Simulation summary

| Crystal | Symmetry | System | Theory | Remark | Result |
|---|---|---|---|---|---|
| Mo3 S7 Se1 W1 | P3m1, #156 | rhenium at the molybdenum position (site 3 of 3), 16.7% Re-doped | DFT-PBE | doubtful | total spin moment ms of the cell 0.456 μB; highest spin moment of any atom 0.440 μB |
| hafnium zirconate | P-4m2, #115 | fluorine at the oxygen position (next to 2 Zr), 12.5% F-doped | HSE06@PBE | doubtful | total spin moment ms of the cell 1 μB |
| Ge3 N8 Si3 | P-6, #174 | carbon at the nitrogen position (next to 3 Ge), on 1 of 16 sublattice sites | DFT (LDA) | - | total spin moment ms of the cell 1 μB; highest spin moment of any atom 0.672 μB |
| Al8 As5 P3 | Cm, #8 | selenium at the arsenic position (site 3 of 5), on 1 of 10 sublattice sites | LAK | doubtful | total spin moment ms of the cell 0.340 μB; highest spin moment of any atom 0.008 μB |